Simulation summary

With r2SCAN+rVV10, against HSE06's band edges, we obtain for N on O's site in KSO2Br (Pmmn) a defect's deepest level, from the nearer band edge of 1.33 eV, a defect's acceptor level, above the valence-band top of 1.33 eV, a defect's classical barrier to capture of 0.07 eV and a peak energy of the acceptor's emission of 0.49 eV.